* freestanding (001)-oriented tetragonal HfO2 (P42/nmc) thin film with a thickness of 6 cation layers, orientation given for a 3.6 × 3.6 × 5.2 Å bulk cell, each surface carrying 3 adsorbed H2O per 25 Å²: r2SCAN+rVV10 (remark: not checked against measurements; the film left that phase as it relaxed, and what it became depends on the search; some molecules are loosely bound and turn easily; sensitive to the arrangement of H) effective coordination number in cation layer 1 (counted from the face with the higher vacuum level) 6.7, effective coordination number in cation layer 2 (counted from the face with the higher vacuum level) 6.7, effective coordination number in cation layer 3 (counted from the face with the higher vacuum level) 6.7, effective coordination number in cation layer 4 (counted from the face with the higher vacuum level) 6.7, effective coordination number in cation layer 5 (counted from the face with the higher vacuum level) 6.7, effective coordination number in cation layer 6 (counted from the face with the higher vacuum level) 6.7
* vitreous SiO2, reaction Si-O + HCl → Si-Cl + H-O of one molecule with one Si-O bond, single site chosen for a low-energy product: bond length 1.63 Å, Si under attack with 4 O neighbors, departing O with 2 Si neighbors and a bond angle of 143°: r2SCAN on r2SCAN+rVV10 geometries (remark: the same calculation in r2SCAN+rVV10 missed its lab check on reaction energies; a learned potential made the glass) reaction energy (from the free gas and the empty glass, negative if favourable) -0.15 eV
* beta-trisilicon tetranitride [P63/m, no. 176], N vacancy, charge -1, on the N site with 3 Si at 1.73 to 1.74 Å, atom: Si with 3 N at 1.73 to 1.80 Å, 1.7 Å from the defect: r²SCAN (remark: the vacancy's electrons may be shared out unevenly) Bader charge of Si (ground state) 1.94 e, change in the Bader charge of Si (from the perfect crystal) -1.14 e
* amorphous InGaZnO4 cooled from the melt at 270 K/ps, O atom (bonded to 2 Ga and 1 Zn; 3.29 Å from the defect) at an O vacancy (charge 0; the missing O was bonded to 1 In and 3 Zn; nearest metals In at 1.4 Å, Zn at 1.7 Å, Zn at 2.1 Å, Zn at 2.4 Å and Ga at 3.7 Å): LAK on r2SCAN geometries (remark: such values missed their lab check; a learned potential made the glass) quadrupole coupling C_Q of ¹⁷O 4.83 MHz
* cubic gold [Fm-3m, no. 225], pure shear stress on the (110) plane in the [001] direction: GGA-PBEsol (remark: past the first instability in r2SCAN) true shear stress (at 10.5% shear strain) 2.89 GPa, true shear stress (at 14% shear strain) 3.31 GPa, true shear stress (at 17.5% shear strain) 3.42 GPa, true shear stress (at 21% shear strain) 3.41 GPa, true shear stress (at 24.5% shear strain) 3.30 GPa
* 4H-SiC [P63mc], W on Si's site, in its lowest form at each charge: r²SCAN (remark: not checked against measurements) lowest principal value of the elastic dipole (positive if it expands the crystal) (charge +2, Fermi level at the valence band top) -1.1 eV, middle principal value of the elastic dipole (positive if it expands the crystal) (charge +2, Fermi level at the valence band top) 12.8 eV, highest principal value of the elastic dipole (positive if it expands the crystal) (charge +2, Fermi level at the valence band top) 12.8 eV
* reaction Ru(tmm)(CO)3* → Ru(CH2C(CH)CH2)(CO)3* + H* on Ru(0001), tmm: trimethylenemethane: rev-vdW-DF2 (remark: this method puts whole depositions too far uphill; a ligand is bound by another atom than usual) reaction energy (each species adsorbed separately) -0.92 eV
* amorphous Ta2O5 with 4.7 OH per nm², reaction MoCl5 → MoCl4* + Cl* at a full inhibitor layer of butanethiol (bound by BuSH + OH* → C4H9S* + H2O; 3.1 per nm²), 1.27 nm² cell: rev-vdW-DF2//r2SCAN+rVV10 (remark: not checked against measurements; an unconfirmed saddle; one patch of a glass that a learned potential made; the slab has a lower form) activation barrier (from the adsorbed state) 1.22 eV
* single Pb atom on suspended single-layer 1H-WSe2 with one V_Se in the top face: rev-vdW-DF2 on r2SCAN+rVV10 geometries (remark: not checked against measurements) barrier to pass through the sheet from where it lands (from above) 6.99 eV, barrier to pass through the sheet from where it lands (from below) 5.03 eV
* amorphous indium gallium zinc oxide with an atomic ratio of In:Ga:Zn = 2:1:3, In atom (neighbours O at 2.07, 2.09 and 2.12 Å; nearest metal In at 3.22 Å; 1.4 Å from the defect) with the most spin in its sphere at an O vacancy (charge +1; the missing O was bonded to 1 In and 2 Zn; nearest metals In at 1.4 Å, Zn at 2.5 Å, Zn at 2.8 Å, In at 3.0 Å and Zn at 3.2 Å): LAK on r2SCAN geometries (remark: a learned potential made the glass; this form is never the stable one in HSE06) net s spin on the atom (in its PAW sphere) 0.136 electrons, net p spin on the atom (in its PAW sphere) 0.094 electrons, net d spin on the atom (in its PAW sphere) 0.000 electrons
* elementary step SiFN(CH3)2* + * → N(CH3)2* + SiF* on Si-terminated TaSi2(10-12): optB88-vdW//rev-vdW-DF2 (remark: not checked against measurements) reaction energy (each species adsorbed separately) -0.18 eV
* orthorhombic nickel monosilicide [Pnma, no. 62], Ru at an interstitial site: PBEsol on r2SCAN geometries (remark: not checked against measurements; it pushes an atom of Ni off its site) solution energy (against bulk Ru) 0.78 eV
* Cu(100) with 1.0 Br per nm² on its terrace, etch step *Cu + *Br → CuBr(g) (the Cu is an adatom, and takes Br from the terrace), 1.01 nm² cell: transition-state theory on RPBE//r2SCAN+rVV10 (remark: not checked against measurements; the products lie above the transition state) log10 of the rate constant of crossing the barrier in s⁻¹ (25 °C) 10.5, log10 of the rate constant of crossing the barrier in s⁻¹ (250 °C) 11.2, log10 of the rate constant of crossing the barrier in s⁻¹ (600 °C) 11.6
* amorphous indium gallium zinc oxide with an atomic ratio of In:Ga:Zn = 1:2:1, O atom (bonded to 2 In, 1 Ga and 1 Zn; 2.60 Å from the defect) at an O vacancy (charge 0; the missing O was bonded to 3 In and 1 Ga; nearest metals In at 1.3 Å, Ga at 2.0 Å, In at 2.4 Å, In at 2.5 Å and Zn at 3.1 Å): r²SCAN (remark: not checked against measurements; a learned potential made the glass; with the core hole its sign may differ) initial-state O 1s binding-energy shift (relative to its element's mean in the defect-free film) 0.64 eV, initial-state O 1s binding-energy shift (relative to the same atom without the defect) 0.06 eV
* amorphous Al2O3 with 7.2 OH per nm², etch step *Al + *OH + HF(g) + HF(g) → *Al-F + HF(g) + H2O(g) (HF turning OH into H2O, with a second HF as the proton's relay), 1.11 nm² cell: ωB97M-V//r2SCAN+rVV10 (remark: not checked against measurements; one patch of a glass that a learned potential made; the surface is metastable, as it has a lower form) transition-state energy (relative to the separated reactants) -1.08 eV, reverse barrier (from the adsorbed products) 0.56 eV, overall barrier (largest rise from any state to a later one, desorption included) 1.02 eV
* the gas-phase dissociative ionization e⁻ + FeI2(CO)4 → FeI(CO)4⁺ + I + 2 e⁻: B2GP-PLYP-D3(BJ)//ωB97X-D3(BJ) (remark: not checked against measurements; includes a large, rough spin-orbit shift) thermochemical threshold energy at 0 K 9.80 eV
* interstitial O in amorphous Ga2O3, at a site where it rests at charge 0 as a peroxide ion, with O bonded to Ga at 1.93 Å, Ga at 1.96 Å, and O bonded to Ga at 2.03 Å, Ga at 2.12 Å: HSE (remark: a learned potential made the glass; not checked against measurements, and a related check on crystals missed; a single hole may be bound too weakly; one site in one model; a lower form of another sort isn't counted) effective correlation energy U -1.08 eV
* intermediate in the aqueous cleavage of the Ge-O bond of Ge(GeH3)3-OH (a cluster model of germanium) by H3PO4, 3 further explicit waters, etchant at 1 mol/L, associative path; at this point: adduct: ωB97M-V/SMD//B3LYP-D4 Ge-O Wiberg bond order (bond to the leaving group) 0.24, intrinsic atomic orbital charge on the central Ge 0.38 e, intrinsic atomic orbital charge on the leaving O -0.75 e
* a-InZnO (In:Zn = 1:1), In atom (bonded to 5 O at 2.04 to 2.32 Å), defect-free, melt-quenched sample 1: HSE06 on r2SCAN geometries (remark: such values missed their lab check, which had only other elements; a learned potential made the glass) quadrupole coupling C_Q of ¹¹⁵In -223 MHz
* initially bare (110)-oriented InP after a surface uptake of 8.2 × 10¹⁴ HBr/cm², reaction HBr(g) → HBr(surface, split or whole), in-plane supercell area: 1.47 nm2: rev-vdW-DF2//r2SCAN+rVV10 (remark: r2SCAN+rVV10 missed its lab check on metals; a rebuilt layer, which a real surface needn't reach) mean reaction energy (from zero up to this coverage) -1.23 eV, mean reaction energy (from 6.1 per nm² up to this coverage) -0.92 eV
* H-terminated Si(100)-(2×1) (one H per dimer atom), band of the C-C stretch of CH bonded to two C and Hf (2 modes per cell) at the reacting site after the step Si-H* + HfCp(NMe2)3 → Si-Hf(C5H5)(NMe2)2* + HNMe2, slab model with a cell area of 1.2 nm²: rev-vdW-DF2 (remark: the product may have lower forms) mean length of the stretching bonds 1.421 Å
* cubic iridium [Fm-3m, no. 225], step edge parallel to [011] between (100) terraces, vicinal (5 -1 1), 6.8 Å terraces, step height 1 ML, no reconstruction, Ir site with CN = 8 for r_cut = 3.25 Å: GGA-PBEsol outward displacement from the bulk site (normal to the vicinal surface) -0.11 Å, mean change in its bond lengths from the bulk -1.7 %, centre of its occupied d states (relative to the Fermi level) -3.02 eV
* one Ni atom on free-standing graphene with a single C vacancy, at 6% biaxial tension: RPBE on r2SCAN+rVV10 geometries (remark: the same calculation in r2SCAN+rVV10 missed its lab check) binding energy (at its deepest site, against the free atom, positive if bound) 6.82 eV, energy relative to an adatom on the pristine sheet (at its deepest site) -5.39 eV
* O-atom loss on electron ionization of gaseous H2NO (products: NH2⁺ + O + 2 e⁻): r2SCAN-D4//ωB97X-D3(BJ) (remark: not checked against measurements) thermochemical threshold energy at 0 K 15.00 eV
* amorphous In-Ga-Zn oxide (In:Ga:Zn = 10:1:1), O atom (bonded to 3 In and 1 Zn; 3.37 Å from the defect) at interstitial H (charge -1; as a hydroxyl; nearest metals In at 2.4 Å, In at 2.5 Å, In at 2.6 Å, In at 2.7 Å and In at 2.9 Å): HSE06 on r2SCAN geometries (remark: such values missed their lab check; a learned potential made the glass; the structure isn't a minimum in HSE06; it may ionize in a larger cell; metals trap two of the electrons, and in HSE06 such forms are almost never as stable as charge +1; includes a lasting rearrangement of the glass) quadrupole coupling C_Q of ¹⁷O -1.89 MHz
* Pt in place of one Si atom 1.9 Å below the Si-terminated NbSi2(10-12) surface: rev-vdW-DF2 (remark: this method missed its lab check on pure metals) substitution energy (Pt taken from solid Pt, Si returned to solid Si) 0.68 eV, segregation energy (from the like site 4.1 Å deep, negative if this site is favored) -0.42 eV
* SiH2Cl2/Mo(321) adsorption system: rev-vdW-DF2 (remark: some starts fell apart, so it may be short-lived) shortest bond from adsorbate Cl to surface Mo 2.66 Å, Cl-Si bond length within the adsorbate 2.10 Å, Si-H bond length within the adsorbate 1.49 Å
* Se-substituted GaAs (F-43m, As-site dopant fraction 6.25%, dopant concentration 1.4×10²¹ cm⁻³), periodic dopants in charge state q = 0, undoped lattice parameters from r2SCAN, w/o SOC: TASK on r2SCAN geometries (remark: not checked against measurements) shift of the valence band edge on doping (aligned at the host's cores) -0.139 eV, spectral weight kept by the valence band edge 97 %, share of the valence band edge on Se 3.3 %, shift of the conduction band edge on doping (aligned at the host's cores) -0.178 eV, spectral weight kept by the conduction band edge 97 %, share of the conduction band edge on Se 3.3 %
* orthorhombic dinickel silicide [Pnma, no. 62], (102) facet, outer planes as cut: Ni/Ni/Ni2/Ni2 at depths of 0.0/0.5/0.9/1.2 Å, axes: 5.0 × 3.7 × 7.0 Å: r2SCAN+rVV10//rev-vdW-DF2 (remark: not checked against measurements) surface energy (at mid-range chemical potentials) 3.56 J/m2
* free-standing wurtzite (P6_3mc) ZnO(0001) slab with 3 cation layers, (2×2) surface cell, OH⁻ on the positive face and H⁺ on the negative face, 2 of each added per 36 Å²: r2SCAN+rVV10 (remark: not checked against measurements) spacing between cation layers 1 and 2 (counted from the polarization's positive face) 2.621 Å, spacing between cation layers 2 and 3 (counted from the polarization's positive face) 2.607 Å
* pair of neutral Mo and Bi atoms in vacuum, lowest-energy electronic solution found, vs. two non-interacting atoms: scalar-relativistic ωB97M-V (remark: not checked against measurements) interaction energy (0.4 Å apart) 7927.5 eV, interaction energy (0.45 Å apart) 5545.5 eV, interaction energy (0.5 Å apart) 3988.7 eV, interaction energy (0.6 Å apart) 2216.6 eV, interaction energy (0.7 Å apart) 1294.9 eV, interaction energy (0.8 Å apart) 771.7 eV
* C [Fd-3m], Bi on C's site, charge +1, no free-carrier scattering: HSE06 (partly with r2SCAN force constants) + T-matrix and Boltzmann transport (remark: the same calculation in r2SCAN missed its lab check on dopants that give free carriers; rough, as it's largely extrapolated to long waves; from a small supercell, whose images affect the defect strongly) lattice thermal conductivity at 300 K (1e21 defects/cm³) 85.2 W/(m K)